First-principles data

Sc₂RuAg₃ intermetallic (P4/mmm), (100)-oriented surface, a half-occupied layer of Sc₂Ag termination above RuAg₂ by r2SCAN meta-GGA → outer atoms move out from slab middle (Sc) -0.23 Å, outer atoms move out from slab middle (Ag) -0.12 Å